Simulation summary

At the MS0 level, Pb3FeNb2O9 (P-3m1, no. 164) shows a density of states within about 0.4 eV of the Fermi energy of 0.126 states/eV per atom, a spin polarization ratio near the Fermi energy of -80.42 % and a largest local spin magnetic moment μ_spin of 3.771 μ_B.